Calculated properties

| Crystal | System | Method | Remark | Result |
|---|---|---|---|---|
| gaseous AlCl3(NHMe2) | name: trichloro(dimethylamine)aluminium | G0W0@ωB97X-D3(BJ)//ωB97X-D3(BJ) | not checked against measurements | IE of occupied level 14, numbered from the top with degenerate levels merged 22.9 eV; IE of occupied level 15, numbered from the top with degenerate levels merged 24.4 eV; IE of occupied level 16, numbered from the top with degenerate levels merged 24.5 eV; IE of occupied level 17, numbered from the top with degenerate levels merged 30.5 eV |
| gaseous GaCp3 | name: tris(cyclopentadienyl)gallium | G0W0@ωB97X-D3(BJ)//ωB97X-D3(BJ) | not checked against measurements | IE of occupied level 14, numbered from the top with degenerate levels merged 22.2 eV; IE of occupied level 15, numbered from the top with degenerate levels merged 25.8 eV; IE of occupied level 16, numbered from the top with degenerate levels merged 26.5 eV |
| gaseous Mg(NH2)(OtBu) | name: amido(tert-butoxo)magnesium | G0W0@ωB97X-D3(BJ)//ωB97X-D3(BJ) | not checked against measurements | IE of occupied level 14, numbered from the top with degenerate levels merged 25.1 eV; IE of occupied level 15, numbered from the top with degenerate levels merged 29.4 eV |